r2SCAN meta-GGA predicts that Sc3Pd3Ge2Si (P-62m, no. 189) has an absorption cross section per particle volume (C_abs/V) for a small sphere immersed in water, 400 to 700 nm of 15 μm²/μm³ and an absorption cross section per particle volume (C_abs/V) for a small sphere immersed in water, 700 to 1350 nm of 7.2 μm²/μm³.